When Pm on Mg's site in Mg2TeSe (Cm) (site 2a at 0.75 0 0.21) is calculated with HSE06 (remark: further charges may be stable; 4f levels left out), the transition level above valence band (+1/0) is 2.66 eV, the transition level below conduction band (+1/0) is 0.35 eV, the transition level above valence band (0/-1) is 2.99 eV and the transition level below conduction band (0/-1) is 0.02 eV.